First-principles data

amorphous In-Ga-Zn oxide (In:Ga:Zn = 2:1:2), O atom (neighbours Zn at 1.90 Å (which has 4 O), In at 2.13 Å (6 O), In at 2.15 Å (5 O); 3.86 Å from the defect) at an O vacancy holding one H (charge -1; as H on metal; the missing O was bonded to 3 In and 1 Ga; nearest metals Ga at 1.6 Å, In at 2.2 Å, In at 2.4 Å, In at 2.5 Å and Ga at 3.4 Å) / HSE06 on r²SCAN geometries (remark: such values missed their lab check; a learned potential made the glass; it may ionize in a larger cell; metals trap two of the electrons, and in HSE06 such forms are almost never as stable as charge +1; includes a lasting rearrangement of the glass) / quadrupole coupling C_Q of ¹⁷O 4.83 MHz / field-gradient asymmetry η 0.34
surface reaction Al(CH$_{3}$)Cl_ads → AlCl_ads + CH$_{3}$_ads over Mo(321) / harmonic transition-state theory on r²SCAN+rVV10//rev-vdW-DF2 (remark: the same calculation in rev-vdW-DF2 missed its lab check on barriers) / log10 of the forward rate constant in s⁻¹ (200 °C) 10.6 / log10 of the forward rate constant in s⁻¹ (300 °C) 10.9 / log10 of the forward rate constant in s⁻¹ (400 °C) 11.1 / log10 of the backward rate constant in s⁻¹ (300 °C, per site at unit coverages) 3.5
amorphous InGaZnO4 (cooled at 270 K/ps), O atom (bonded to 2 In and 1 Zn at 1.92 to 2.12 Å), defect-free, quenched sample 6 / LAK on r²SCAN geometries (remark: such values missed their lab check; a learned potential made the glass) / quadrupole coupling C_Q of ¹⁷O 2.81 MHz
amorphous In-Ga-Zn-O (In:Ga:Zn = 4:1:1), In atom (with a share of the trapped electrons; neighbours O at 2.12, 2.16, 2.22 and 2.35 Å; nearest metal In at 2.86 Å; 1.89 Å from the defect) at an O vacancy (charge 0; the missing O was bonded to 3 In; nearest metals In at 1.5 Å, In at 1.9 Å, In at 2.9 Å, In at 3.5 Å and In at 3.7 Å) / r2SCAN meta-GGA (remark: not checked against measurements; a learned potential made the glass; the structure isn't a minimum in HSE06; with the core hole its sign may differ) / initial-state In 1s binding-energy shift (relative to its element's mean in the defect-free film) 0.43 eV / initial-state In 1s binding-energy shift (relative to the same atom without the defect) 0.37 eV
overall reaction Ru(PF$_{3}$)$_{5}$(g) + 15 HCHO(g) → Ru(s) + 15 CO(g) + 5 PH$_{3}$(g) + 15 HF(g) / ωB97M(2) with measured sublimation enthalpies (remark: the same calculation in ωB97M-V missed its lab check) / reaction enthalpy at 298 K 9.87 eV
amorphous InGaO_x (In/Ga = 2/1), Ga atom (bonded to 5 O; to 4 O without the defect; 3.54 Å from the defect) at an O vacancy holding one H (charge -1; as H on metal; the missing O was bonded to 3 In and 1 Ga; nearest metals In at 1.7 Å, Ga at 2.2 Å, In at 2.2 Å, Ga at 2.5 Å and Ga at 3.5 Å) / HSE06 on r²SCAN geometries (remark: such values missed their lab check; a learned potential made the glass; metals trap two of the electrons, and in HSE06 such forms are almost never as stable as charge +1) / quadrupole coupling C_Q of ⁷¹Ga -18.2 MHz
gaseous Fe(C4H6), name: (butadiene)iron / r²SCAN-D4//ωB97X-D3(BJ) (remark: not checked against measurements) / vertical ionization energy 6.93 eV / adiabatic ionization energy 6.60 eV / vertical electron affinity 0.49 eV
the reaction 1/2 IrAl(s) + AlH(CH3)2(g) → 1/2 IrAl3(s) + 1/4 C(s) + 7/4 CH4(g) / r²SCAN+rVV10//rev-vdW-DF2 (remark: this method missed its lab check, putting depositions too far uphill) / electronic reaction energy -2.09 eV / reaction free energy with each gas at 1 bar (200 °C) -2.10 eV / reaction free energy with each gas at 1 bar (300 °C) -2.12 eV / reaction free energy with each gas at 1 bar (400 °C) -2.14 eV
isolated neutral Co–Ni diatomic system, lowest-energy electronic solution found, vs. two non-interacting atoms / scalar-relativistic ωB97M-V (remark: not checked against measurements) / interaction energy (0.6 Å apart) 606.4 eV / interaction energy (0.7 Å apart) 337.7 eV / interaction energy (0.8 Å apart) 198.4 eV / interaction energy (0.9 Å apart) 119.6 eV / interaction energy (1 Å apart) 71.41 eV / interaction energy (1.1 Å apart) 42.21 eV
amorphous In-Ga-Zn oxide (In:Ga:Zn = 2:2:1), O atom (bonded to 1 In and 2 Ga; 3.29 Å from the defect) at interstitial H (charge +1; as a hydroxyl; nearest metals In at 2.6 Å, Ga at 2.6 Å, In at 2.7 Å, Ga at 2.7 Å and Ga at 3.0 Å) / r2SCAN meta-GGA (remark: such values missed their lab check; a learned potential made the glass) / quadrupole coupling C_Q of ¹⁷O 5.56 MHz / field-gradient asymmetry η 0.31
Pt(MeCp)Me3 adsorbed on bare CoSi2(111), ending in a Si-Co-Si trilayer, coverage 0.91 per nm², intact / r²SCAN+rVV10 / net Bader charge on the adsorbate 0.10 e / work function change on adsorption -1.44 eV
CHNH* → CNH* + H* on Al/Sc-terminated Al$_{3}$Sc(111) / optB88-vdW//rev-vdW-DF2 (remark: the same calculation in rev-vdW-DF2 missed its lab check) / activation barrier from the adsorbed reactant 1.61 eV
sp²-hybridized amorphous BN, reaction B-N + NH3 → B-NH2 + H-N of one molecule with one B-N bond, at a typical 1.46 Å bond making B–N–B angles of 106° and 128°, target B bonded to 3 N, leaving N to 3 B / rev-vdW-DF2 on r²SCAN+rVV10 geometries (remark: the same calculation in r2SCAN+rVV10 missed its lab check on reaction energies; the glass is a bond-switching model; other bonds change too) / reaction energy (from the free gas and the empty glass, negative if favourable) 0.05 eV
amorphous In-Ga-Zn-O (In:Ga:Zn = 1:3:6), O atom (bonded to 1 In and 2 Ga; 2.84 Å from the defect) at an O vacancy holding one H (charge +1; as H on metal; the missing O was bonded to 1 Ga and 2 Zn; nearest metals Ga at 1.8 Å, Zn at 1.9 Å, Zn at 2.3 Å, Zn at 2.6 Å and Ga at 3.3 Å) / r2SCAN meta-GGA (remark: such values missed their lab check; a learned potential made the glass) / quadrupole coupling C_Q of ¹⁷O 5.13 MHz / field-gradient asymmetry η 0.21
missing Si atom near the interface of SiO$_{2}$ on the polar faces of 4H-SiC, 3.2 Å into 4H-SiC from interface 1 (Si face, (0001), 4H-SiC/SiO$_{2}$), site bonded to 4 C / HSE06 hybrid DFT (remark: one site in one model; this method missed its lab check) / isotropic C-13 hyperfine coupling of the atom with the most spin (charge state -2) 59.2 MHz
one W atom on substrate-free graphene with a V$_{6}$ hole (one C6 ring removed) and one H attached to each of its 6 rim atoms / RPBE on r²SCAN+rVV10 geometries (remark: not checked against measurements; a trap on the path costs more to leave) / barrier to pass through the sheet from where it lands 0.75 eV